Computed values

r2SCAN run on a-InGaZnO (In:Ga:Zn = 1:3:6), O atom (bonded to 1 In, 1 Ga and 1 Zn; 3.29 Å from the defect) at an O vacancy (charge 0; the missing O was bonded to 1 In, 2 Ga and 1 Zn; nearest metals Ga at 1.7 Å, Ga at 1.7 Å, Zn at 1.8 Å, In at 2.7 Å and Ga at 3.2 Å) (remark: such values missed their lab check; a learned potential made the glass) finished: quadrupole coupling C_Q of ¹⁷O = 5.88 MHz, field-gradient asymmetry η = 0.37
LAK on r2SCAN geometries run on amorphous In-Zn oxide (In:Zn = 1:1), O atom (bonded to 2 In and 2 Zn; 3.18 Å from the defect) at an O vacancy (charge 0; the missing O was bonded to 1 In and 3 Zn; nearest metals In at 1.7 Å, Zn at 1.7 Å, Zn at 1.7 Å, Zn at 2.6 Å and Zn at 3.3 Å) (remark: such values missed their lab check; a learned potential made the glass) finished: quadrupole coupling C_Q of ¹⁷O = -2.65 MHz